{"formula": "amorphous SiO2 with 4.1 OH per nm²", "case": "O atom (in a molecule with no bond to the surface; bonded to C; one of 6 alike) of intact adsorbed dicobalt hexacarbonyl tert-butylacetylene, coverage 0.69 per nm²", "xc": "HSE06 ΔSCF on r2SCAN+rVV10 geometries", "remark": "its lab check passed, but had no case like this; one small patch, and a learned potential made the glass; the surface is metastable, as it has a lower form", "core-level O 1s binding energy (from the vacuum level of the adsorbate-free surface, calibrated to one measured line) [eV]": 538.92, "core-level O 1s binding-energy shift (relative to the substrate's own line) [eV]": 0.75}